BLYP predicts that Zr<sub>2</sub>TiIr<sub>2</sub>In<sub>3</sub> (space group No. 38) (remark: doubtful: it includes the strain energy of another functional's geometry) has a formation energy from the elements of -0.51 eV atom⁻¹. LAK predicts that Cu<sub>3</sub>Ni (space group No. 194) (remark: doubtful: it includes the strain energy of another functional's geometry) has a formation energy from the elements of 0.09 eV atom⁻¹.